Co2Pt2Cu (010) surface (Imm2), film 7.2 angstroms in thickness by BLYP -> density of states within about 0.2 eV of the Fermi level 1.050 states/eV per atom, spin polarisation near the Fermi level -62.74 %, largest spin moment on one atom 1.950 μB
NbMoSe3Te (Pmn21), sheet, 2 layers by LDA -> density of states within about 0.2 eV of the Fermi level 0.851 states/eV per atom